Crystal, Space group, Case, Functional, Remark, Result, lab value
Ca2PbCl6 (calcium lead chloride), P-31m, -, DFT (PBEsol), -, volume 31 Å³ per atom, -
Li2RuSi3, P63/mmc, -, DFT (r2SCAN), -, ΔH_f -0.3 eV atom⁻¹, -
AgPO3, C2221, no spin, r2SCAN+rVV10, -, B_0 35 GPa, -
Ca2NH, I41/amd, -, hybrid DFT (HSE06), -, computed VBM–CBM gap 2.8 eV, -
ZrI (zirconium iodide), P4/nmm, -, r2SCAN+rVV10, -, crystallographic density D_x 5.84 g/cm^3; energy relative to competing phases 296 meV per atom; atomization energy per atom 4.21 eV atom⁻¹; density of states at the Fermi energy 0.43 per eV per atom, -
CaIn2As2, P63/mmc, -, r2SCAN+rVV10, -, CBM effective mass 0.08 mₑ, -
BaMg2N2 (barium magnesium nitride), P-3m1, -, DFT (r2SCAN), -, ΔH_f -0.7 eV atom⁻¹, -
Li8GeO6, P31m, -, hybrid DFT (HSE06), -, computed minimum vertical gap between the valence and conduction bands 5.38 eV; crystallographic density D_x 2.74 g/cm^3, -
La4AsP3, Pm-3m, -, r2SCAN+rVV10, -, ΔH_f -1.8 eV atom⁻¹, -
NaLiBa2Sb2 (sodium lithium barium antimonide), Pmn2_1, -, DFT (r2SCAN), -, crystallographic density D_x 4.59 g/cm^3; energy relative to competing phases 20 meV per atom; atomization energy per atom 3.06 eV atom⁻¹, -
SbAsOSe2, P2_1/c, -, r2SCAN+D4, -, CBM effective mass 0.43 mₑ, -
LiNiSi2 (lithium nickel silicide), Fm-3m, -, DFT (r2SCAN), -, net magnetization 0.0 μ_B/atom, -
V7Pt, Im-3m, -, DFT (r2SCAN), -, bulk resistivity at room temperature 23 uOhm cm, -
CdIBr, Pmn21, -, HSE06+D3, -, computed minimum vertical gap between the valence and conduction bands 2.76 eV; crystallographic density D_x 5.67 g/cm^3; energy relative to competing phases 37 meV per atom, -
CaYAl4, F-43m, -, DFT (r2SCAN), -, a* minus b* in the CIE L*a*b* colour space -8, -
GaTeF, Pnnm, -, r2SCAN+rVV10, -, ΔH_f -1.4 eV atom⁻¹, -
intermetallic LaIn3, Pm-3m, -, r2SCAN+rVV10, -, net magnetization 0.0 μ_B/atom, -
intermetallic LiPd2Al4, R-3m, -, DFT (r2SCAN), -, minimum plasma energy over polarizations 7.47 eV; solar absorption efficiency of a flat surface 25 %; −Re(ε)/Im(ε) at a wavelength of 633 nm 3.33; reflectance at 633 nm 84 %; visible light transmittance of a film 10 nm thick 69 %, -
KCoO2 (potassium cobalt oxide), I-42d, -, r2SCAN+U, -, computed VBM–CBM gap 1.3 eV, -
Zr2NiP2 (zirconium nickel phosphide), P6_3/mmc, -, DFT (r2SCAN), -, "solar absorption efficiency of a flat surface 46 %; −Re(ε)/Im(ε) at a wavelength of 633 nm 0.00; reflectance at 633 nm 52 %; variation of reflectance R with polarisation at 633 nm 11 points; principal plasma energy ratio ħω_p,mid/ħω_p,max 1", -
Cu2SiSe4, I-42m, -, DFT (r2SCAN), -, ΔH_f -0.3 eV atom⁻¹, -
SnHPO3, Cc, -, hybrid DFT (HSE06), -, computed minimum vertical gap between the valence and conduction bands 4.64 eV, -
CuBC4N4, P-43m, -, r2SCAN+rVV10, -, crystallographic density D_x 1.91 g/cm^3; energy relative to competing phases 516 meV per atom; atomization energy per atom 5.82 eV atom⁻¹, density 1.849 g/cm³ (from X-ray cell)
KReO4 (potassium rhenium oxide), C2/m, -, DFT (r2SCAN), -, total (electronic + ionic) dielectric constant 6, -
RbHTeO3, Pc, -, DFT (r2SCAN), -, volume 19 Å³ per atom, -
intermetallic LiMg2Pt, Fm-3m, "wavelength: 800, thickness: 10", "PBEsol, for the best-conducting or the mean polarisation", above a zero of ε1 at 3.39 eV that is too damped to count, energy of the lowest-lying plasmon mode for the most conducting or the mean polarization 6.47 eV, -
PbS2, I4/mcm, -, DFT (r2SCAN), -, electron effective mass for density of states calculations 0.48 mₑ; electron effective mass in the lightest direction 0.19 mₑ; effective electron mass m_n* in the direction of largest mass 0.21 mₑ; splitting between the lowest and next conduction bands at the conduction band minimum 1.64 eV; valence-band DOS effective mass 0.21 mₑ; m_h* along the lightest direction 0.16 mₑ, -
NaLuHg2O4, C2/m, -, DFT (PBEsol), -, net magnetization 0.0 μ_B/atom, -
Cu2AlRhO4 (copper aluminum rhodium oxide), C2/m, -, DFT (r2SCAN), -, ΔH_f -1.5 eV atom⁻¹, -
intermetallic Ba2Pt, P-3m1, -, DFT (r2SCAN), -, "lowest principal resistivity ρ_min at 300 K (phonon scattering only) 19.50 uOhm cm; ratio of the largest to the smallest principal resistivity 1.35; phonon-limited resistivity at 77 K from the Ziman formula (r2SCAN) 4.93 uOhm cm; r2SCAN relative temperature coefficient of the electron-phonon resistivity, d(ln ρ)/dT, at 300 K 0.339 % per K; Drude relaxation time at 300 K (r2SCAN) 33.9 fs; r2SCAN plasma frequency 2.60 eV", -
NiSi5P4, I-4, -, DFT (r2SCAN), -, net magnetization 0.0 μ_B/atom, -
(NO2)BrF6, P2/m, -, hybrid DFT (HSE06), -, computed minimum vertical gap between the valence and conduction bands 3.85 eV, -